Q: What does DFT-LDA give for CoPdAg2In (space group P3m1)?
A: The near-Fermi-level density of states (DOS, window half-width ≈ 0.2 eV) is 1.353 states/eV per atom, the spin polarization near the Fermi level is -71.65 % and the maximum site-projected spin moment is 1.743 μ_B.

Task: estimate the r2SCAN meta-GGA result for LuZnAl intermetallic (space group Imma, #74) (at the lattice parameters of LaZnAl) (remark: doubtful: the average over energy may be far from the value at the Fermi level itself, and can even change the other way).
Answer: near-Fermi-level density of states (DOS, window half-width ≈ 0.2 eV) 0.619 states/eV per atom